DFT results

Q: What does r²SCAN give for Sn2PbZnP3Sb (P1) (+1% biaxial strain in (100), no Poisson relaxation) (remark: without LO-TO splitting)?
A: The highest-frequency Γ mode without LO–TO splitting is 325 cm⁻¹.

Task: estimate the optB88-vdW result for Mo2WTa (C2/m).
Answer: volume per atom 16.4 Å³/atom

Task: estimate the LAK result for LuCaS2 (P4/mmm).
Answer: volume per atom 21.2 Å³/atom

Q: What does CHGNet 0.3.0 (machine-learned potential) give for AlB3P4 (Cm) (+0.8% biaxial strain parallel to (010))?
A: The strain energy is 0.823 meV per atom and the average in-plane stress (σxx + σyy)/2 (tensile > 0) is 1.249 GPa.

Task: estimate the vdW-DF-cx result for Pt3TeS2Se3 (Cm) (uniaxial strain ∥ [010]: -3%).
Answer: near-Fermi-level density of states (DOS, window half-width ≈ 0.2 eV) 0.098 states/eV per atom

Q: What does GGA-PBEsol give for In2Cu2Ni3Co (Fmmm)?
A: The ΔEf is 0.01 eV/atom.

Task: estimate the HSE result for InAuS2 (R-3m) (uniaxial strain ∥ [0001]: +1%).
Answer: calculated lowest direct band-gap energy E_dir 1.965 eV

Q: What does SOGGA give for NiCu2Mo (P4/mmm) (constrained to the MoRu2Ni lattice)?
A: The near-Fermi-level density of states (DOS, window half-width ≈ 0.2 eV) is 1.147 states/eV per atom, the mean magnitude of the group velocity on the Fermi surface is 2.194 10⁵ m/s, the spin polarisation in the vicinity of the Fermi level is -31.04 % and the max. atomic spin moment ms is 1.160 μ_B.

Task: estimate the MACE-MPA-0+D3(BJ) (machine-learned potential) result for Hg2CdMgSeTe3 (Cm).
Answer: bulk modulus 40 GPa

Task: estimate the r²SCAN result for Zn4Au2Pt3Rh3 (I4/mmm) (uniaxial strain ∥ [001]: -1.6%).
Answer: volume per atom 14.5 Å³/atom

Q: What does GGA-PBEsol give for rock-salt InN (Fm-3m) (-1.6% biaxial strain in the (110) plane)?
A: The strain energy is 7.565 meV per atom and the average in-plane stress (σxx + σyy)/2 (tensile > 0) is -6.159 GPa.

Q: What does PET-MAD-S 1.6 (machine-learned potential) give for AlGa5P4As2 (P3m1)?
A: The bulk modulus is 73 GPa.